Crystal	Symmetry	Case	Method	Result
α-GeTe	#160	-3% uniaxial deformation along [1-100], cell otherwise fixed	r2SCAN	strain energy 8.242 meV atom⁻¹; uniaxial normal stress (compression negative) -3.124 GPa
NaCl-type ScSe	-	[110] axis strained uniaxially by +1.5%	SevenNet-l3i5 (machine-learned potential)	strain energy 0.778 meV atom⁻¹; uniaxial normal stress (compression negative) 0.808 GPa
alpha-GaN	-	biaxial ε∥ = -0.8%, (11-20) plane	Stillinger-Weber (force field)	strain energy 1.783 meV atom⁻¹; mean biaxial stress (tension positive) -3.114 GPa
ordered Si0.5Ge0.5	#187	-3.6% (10-10) biaxial strain, out-of-plane dimension fixed	PBEsol	strain energy 38.44 meV atom⁻¹; mean biaxial stress (tension positive) -8.648 GPa
half-Heusler NiSbSc	-	biaxial ε∥ = +0.5%, (111) plane	PBEsol	strain energy 0.604 meV atom⁻¹; mean biaxial stress (tension positive) 1.136 GPa
TiSi3C4	P-4m2	-1% biaxial strain in the (001) plane	PET-OMat-S (machine-learned potential)	strain energy 2.491 meV atom⁻¹; mean biaxial stress (tension positive) -3.617 GPa
Cu2O	#224	[001] axis strained uniaxially by +0.5%	PBEsol	strain energy 0.037 meV atom⁻¹; uniaxial normal stress (compression negative) 0.118 GPa
NiAs-type PdTe	-	[0001] axis strained uniaxially by -1.2%	PET-OMat-S (machine-learned potential)	strain energy 0.849 meV atom⁻¹; uniaxial normal stress (compression negative) -1.092 GPa